First-principles data

r2SCAN+rVV10 with HSE06 band edges predicts that 1L-PtTeSe/1L-Bi₂Se₃ has an electron barrier from the lower sheet into the upper of 0.917 eV.